First-principles data

Crystal, Space group, Case, Theory, Remark, Result
reaction SiOC(CH3)(CHC(CH3)(O))* → acac* + Si* on Ni/Si-terminated NiSi(111), -, acac: acetylacetonate, harmonic transition-state theory on r2SCAN+rVV10//rev-vdW-DF2, "the same calculation in rev-vdW-DF2 missed its lab check on barriers; the surface itself rearranges; the barrier may be too low, as DFT didn't follow the whole path", log10 of the forward rate constant in s⁻¹ at 200 °C 8.5; log10 of the forward rate constant in s⁻¹ at 300 °C 9.2; log10 of the forward rate constant in s⁻¹ at 400 °C 9.7; log10 of the backward rate constant in site⁻¹ s⁻¹ at 300 °C and unit coverages 2.8
"one Al atom on free-standing monolayer h-BN with a 21.8° tilt boundary of pentagons and heptagons, with N-N bonds", -, where it lands from below, r2SCAN+rVV10, this method missed its lab check, z coordinate relative to the sheet's mid-plane -2.44 Å
alpha-gallium(III) nitride, -, "Mg interstitial defect (Mg_i), q = +2", HSE06 (partly with r2SCAN force constants) + T-matrix, not checked against measurements; the defect's scattering is probably a little low; a weak resonance can come from the cell's size, phonon-scattering resonance frequency f_res 7.8 THz
amorphous In-Ga-Zn oxide (In:Ga:Zn = 2:2:1), -, "Ga atom (bonded to 4 O; 3.80 Å from the defect) at interstitial H (charge +1; as a hydroxyl; nearest metals In at 2.6 Å, In at 2.8 Å, In at 2.9 Å, In at 3.0 Å and Ga at 3.1 Å)", HSE06 on r2SCAN geometries, such values missed their lab check; a learned potential made the glass, ⁷¹Ga QCC (C_Q) 19.8 MHz
monoclinic hafnium dioxide, No. 14, "Ir dopant on a Hf site (IrHf), total spin moment of 0 μB in the -5 charge state and 1 μB in the -6 charge state, with a metastable structure in the -5 charge state", HISS, "the same atoms are lower as another defect; an unsure charge correction; from an extrapolated curve; such barriers missed their lab check, and real ones can be far lower", "E_b (Marcus), electron capture, q = -5 0.27 eV"
Si(001)–HfSiO4 interface, -, Si atom (bonded to 4 O at 1.60 to 1.64 Å; 5.9 Å into the amorphous HfSiO4 from the interface) in a stack, HSE06 ΔSCF, atoms' shifts narrowly missed their lab check; one small model of the interface; the frozen core made Si's shifts 12% too large in test molecules; includes this model's interface dipole, silicon 2p binding energy minus its average over the interior of the Si layer 3.39 eV
indium gallium zinc oxide (InGaZnO4), No. 10, "O self-interstitial (O_i), Ga and Zn ordered in rows, charge -1, spin 1/2, about Cs symmetry, nucleus: In with 7 O at 2.17 to 2.36 Å, 3.94 Å from the atom with the most spin", HSE06, this charge is never the stable one; the state is in doubt, ¹¹⁵In nuclear quadrupole coupling constant 183 MHz; η 0.55; atomic spin population (Voronoi partitioning) -0.001 electrons; N_s↑ − N_s↓ in the atom's PAW sphere -0.003 electrons; p-orbital spin population in the atom's PAW sphere -0.001 electrons; atomic d spin population ρ_d (PAW sphere) 0.002 electrons
amorphous SiO2 with 4.1 OH per nm², -, "reaction O-H* + Zr(NMe2)4 → O-Zr(NMe2)3* + HNMe2 (Zr(NMe2)4 = tetrakis(dimethylamido)zirconium) at a full inhibitor layer of (dimethylamino)trimethylsilane (bound by SiMe3(NMe2) + H* → SiC3H9* + C2H7N; 2.8 per nm²), less one molecule per cell,, 1.45 nm² cell, gas at 10 Pa", transition-state theory on HSE06-D3(BJ)//r2SCAN+rVV10, "not checked against measurements; from a constrained structure, not a true saddle; one patch of a glass that a learned potential made; the slab has a lower form; with estimated vibrations", "log10 of the net rate per site in s⁻¹ at 150 °C, for this reaction in the absence of competing ones -0.3; log10 of the net rate per site in s⁻¹ at 250 °C, for this reaction in the absence of competing ones -1.3; log10 of the net rate per site in s⁻¹ at 350 °C, for this reaction in the absence of competing ones -1.9"
"Si(100)-(2×1), with one OH and one H on each dimer, and every OH on the same side of the row", -, "Hf atom (in Cl2Hf; bonded to 2 Cl, and to 2 O of the surface) of the adsorbed product of the step O-H* + O-HfCl3* → (O)2HfCl2* + HCl (earlier: HfCl4 binds at O-H and loses Cl as HCl), coverage 0.85 per nm²", r2SCAN+rVV10, the product may have lower forms, Hf–Cl bond length 2.33 Å; r(Hf_ads–O_surf) 1.92 Å; height h above the top non-H atom of the adsorbate-free slab 1.1 Å
bare Mo(110) versus amorphous SiO2 with 4.1 OH per nm², -, "initial uptake of Mo(CO)6 after the inhibitor benzenethiol (100 Pa; a layer with a one-molecule gap in each cell wherever it stays), precursor at 10 Pa", transition-state theory on r2SCAN+rVV10 (no better than guessing on published processes), "this method missed its lab check on sticking probabilities; first steps on ideal surfaces, not a film's selectivity; one patch of a glass that a learned potential made; the slab has a lower form; this approach missed its lab check on selectivity; uptake on Mo(110) may be too high", log10 of the Mo(110)/SiO2 uptake rate ratio at 150 °C 9.9; log10 of the Mo(110)/SiO2 uptake rate ratio at 250 °C 8.8; log10 of the Mo(110)/SiO2 uptake rate ratio at 350 °C 8.1
gas-phase reaction GaH2Et → GaH2 + Et, -, -, a collision-limit estimate on CCSD(T)//PBE0-D3(BJ), not checked against measurements, upper-limit estimate of log10(k_∞ / s⁻¹) at T = 200 °C -14.5; upper-limit estimate of log10(k_∞ / s⁻¹) at T = 300 °C -8.7; upper-limit estimate of log10(k_∞ / s⁻¹) at T = 400 °C -4.7
gas-phase dissociative ionization e⁻ + PCl2(SMe) → PCl2⁺ + SMe + 2 e⁻, -, -, CCSD(T)//ωB97X-D3(BJ), not checked against measurements, minimum energy thermochemically required for the reaction at 0 K 11.25 eV
"HfCl4 on AlN(0001), top Al atoms three-quarters OH-terminated and one-quarter H2O-terminated", -, "coverage 1.00 per nm², reacted: split into HfCl3 (on O) and Cl (unbound), 1 Hf-Cl bond opened", ωB97M-V//r2SCAN+rVV10, "not checked against measurements; the slab has an unscreened polarization field; the surface is metastable, as it has a lower form; other products may be lower", adsorption energy of the reacted state relative to the gas-phase molecule (negative if exothermic) -2.46 eV
near-interface O vacancy in the nitrided SiO2/4H-SiC system on the polar (0001) and (000-1) faces, -, "2.0 Å into the amorphous SiO2 from interface 1, the Si face, (0001), of 4H-SiC against nitrided SiO2, at a site bonded to 2 Si, Fermi level at the VBM of 4H-SiC, against O2 molecules", HISS, one site in one model; probably a metastable form; not checked against measurements, defect formation energy E_f for q = +2 1.86 eV; defect formation energy E_f for q = +1 5.21 eV
gaseous AlCl(NEtMe), -, name: chloro(ethylmethylamido)aluminium, ωB97M-V//ωB97X-D3(BJ), -, aluminum 3s content of the orbital containing the added electron in the relaxed negative ion 49 %; aluminum 3p content of the orbital containing the added electron in the relaxed negative ion 28 %; chlorine 3p content of the orbital containing the added electron in the relaxed negative ion 9 %; weight of the relaxed anion's excess-electron orbital outside the span of the occupied free-atom shells 5 %; r.m.s. radius of the attached electron's orbital in the geometry-optimised anion 2.0 Å
OH-terminated amorphous Al2O3 (7.2 OH nm⁻²), -, "MoO2Cl2 adsorbed on a full inhibitor layer of butanoic acid (bound by nPrCOOH + OH* → C4H7O2* + H2O; 4.5 per nm²), 1.11 nm² surface unit cell", transition-state theory on HSE06-D3(BJ)//r2SCAN+rVV10, not checked against measurements; one patch of a glass that a learned potential made; the slab has a lower form; with estimated vibrations, base-10 logarithm of the rate constant for desorption of the intact molecule in s⁻¹ at 250 °C 12.6